DFT results

We ran G₀W₀@r²SCAN (with r²SCAN's spin-orbit coupling added) on gallium mononitride (GaN) [R3m] and found that its theoretical min. direct gap (G0W0, incl. SOC) is 3.41 eV and its theoretical energy difference between the lowest direct and fundamental quasiparticle gaps (G₀W₀ including spin–orbit coupling) is 0.00 eV.
When NH4LiZnBr4 [Pna2_1] is calculated with G₀W₀@r²SCAN (with r²SCAN's spin-orbit coupling added), the theoretical min. direct gap (G0W0, incl. SOC) is 6.73 eV and the theoretical energy difference between the lowest direct and fundamental quasiparticle gaps (G₀W₀ including spin–orbit coupling) is 0.00 eV.
When BeSiP2 [Pmc2_1] is calculated with G₀W₀@r²SCAN, the theoretical min. direct gap (G0W0, incl. SOC) is 2.15 eV and the theoretical energy difference between the lowest direct and fundamental quasiparticle gaps (G₀W₀ including spin–orbit coupling) is 0.35 eV.
We ran G₀W₀@r²SCAN on Mg2Ni2Al2O9 [P-3c1] and found that its theoretical min. direct gap (G0W0, incl. SOC) is 2.66 eV and its theoretical energy difference between the lowest direct and fundamental quasiparticle gaps (G₀W₀ including spin–orbit coupling) is 0.04 eV.
When Cd3Te2S [Cc] is calculated with G₀W₀@r²SCAN (with r²SCAN's spin-orbit coupling added), the theoretical min. direct gap (G0W0, incl. SOC) is 1.53 eV and the theoretical energy difference between the lowest direct and fundamental quasiparticle gaps (G₀W₀ including spin–orbit coupling) is 0.00 eV.
When Cd2TaN3 [Cmc2_1] is calculated with G₀W₀@r²SCAN (with r²SCAN's spin-orbit coupling added), the theoretical min. direct gap (G0W0, incl. SOC) is 2.91 eV and the theoretical energy difference between the lowest direct and fundamental quasiparticle gaps (G₀W₀ including spin–orbit coupling) is 0.73 eV.
When AgScS2 [R3m] is calculated with G₀W₀@r²SCAN (with r²SCAN's spin-orbit coupling added), the theoretical min. direct gap (G0W0, incl. SOC) is 3.21 eV.
We ran G₀W₀@r²SCAN (with r²SCAN's spin-orbit coupling added) on MgNb2O4 [Pbcn] and found that its theoretical min. direct gap (G0W0, incl. SOC) is 2.37 eV and its theoretical energy difference between the lowest direct and fundamental quasiparticle gaps (G₀W₀ including spin–orbit coupling) is 0.11 eV.